First-principles data

## BaCaWO3F4 (Cc)
CAM-B3LYP results
remark: doubtful: it includes the strain energy of another functional's geometry
energy of mixing from Ba2WO3F4 and Ca2WO3F4 in the Cc structure: -15.53 meV/atom